Crystal  System  Functional  Remark  Result
adsorbate-free Ta(110)  surface Ta atom (bonded to H and 10 Ta, and to B of the adsorbate; 0.1 Å above the adsorbate-free surface's top heavy atom; one of 3 alike) beside the adsorbed product of the step BH3 → BH2* + H*, coverage 0.81 × 10¹⁴ cm⁻²  r2SCAN ΔSCF on r2SCAN+rVV10 geometries  its lab check passed, but had no case like this; the product may have lower forms  EB(Ta 4f7/2) (EF = 0, calibrated to one experimental line) 21.93 eV; EB(Ta 4f7/2) − EB(substrate Ta 4f7/2) 0.36 eV; Ta 4f7/2 initial-state shift vs. the substrate line 0.38 eV; final-state component of the Ta 4f7/2 CLS (referenced to the substrate line) -0.02 eV
bare cubic TaN(100), distorted  surface Ta atom (bonded to 5 N, and to Ru of the adsorbate; level with the adsorbate-free surface's top heavy atom) beside intact adsorbed Ru(EtCp)2, coverage 0.65 per nm²  r2SCAN ΔSCF on r2SCAN+rVV10 geometries  its lab check passed, but had no case like this; the thin slab distorts; the surface is metastable, as it has a lower form; a lower magnetic state wasn't used; partly dissociated, with a bond stretched by over 18%; the slab is probably too thin, so it may be 0.4 eV off; its calibration, in a metal, may not carry over; a bond of the surface opens  EB(Ta 4f7/2) (EF = 0, calibrated to one experimental line) 23.95 eV
H-terminated Si(100)-(2×1) (one H per dimer atom)  Ta atom (in a molecule with no bond to the surface; bonded to 5 N) of intact adsorbed Ta(NMe2)5, coverage 0.85 × 10¹⁴ cm⁻²  PBEsol ΔSCF on r2SCAN+rVV10 geometries  its lab check passed, but had no case like this; its calibration, in a metal, may not carry over; less sure for a transition metal in a compound  Ta 4f7/2 BE (vs. E_vac of the adsorbate-free surface, one-point calibration to experiment) 28.18 eV
OH-terminated amorphous Ta2O5 (4.7 OH nm⁻²)  Ta atom (in C12H29N3Ta; bonded to 3 N, and to 2 O of the surface) of the adsorbed product of the step O-H* + Ta(NtBu)(NEt2)3 → O-Ta(NtBu)(NEt2)2* + HNEt2, coverage 0.79 × 10¹⁴ cm⁻²  PBEsol ΔSCF on r2SCAN+rVV10 geometries  its lab check passed, but had no case like this; one small patch, and a learned potential made the glass; the surface is metastable, as it has a lower form; its calibration, in a metal, may not carry over; the product may have lower forms; less sure for a transition metal in a compound  Ta 4f7/2 BE (vs. E_vac of the adsorbate-free surface, one-point calibration to experiment) 27.91 eV
α-cristobalite SiO2(101) with 4.9 single silanols per nm²  Ta atom (in a molecule with no bond to the surface; bonded to 5 N) of intact adsorbed Ta(NMe2)5, coverage 0.61 per nm²  r2SCAN ΔSCF on r2SCAN+rVV10 geometries  its lab check passed, but had no case like this; its calibration, in a metal, may not carry over; at best metastable, as a reacted form is lower; less sure for a transition metal in a compound  Ta 4f7/2 BE (vs. E_vac of the adsorbate-free surface, one-point calibration to experiment) 29.42 eV
clean NiSi(010) surface (indexed in Pnma with b as the shortest axis)  Ta atom (in F4Ta; bonded to 4 F, and to Si of the surface) of reacted TaF5 (split into F4Ta (on Si) and F (on Si)), coverage 0.89 × 10¹⁴ cm⁻²  r2SCAN ΔSCF on r2SCAN+rVV10 geometries  its lab check passed, but had no case like this; the thin slab distorts; the surface is metastable, as it has a lower form; its calibration, in a metal, may not carry over; other products may be lower; less sure for a transition metal in a compound  EB(Ta 4f7/2) (EF = 0, calibrated to one experimental line) 25.41 eV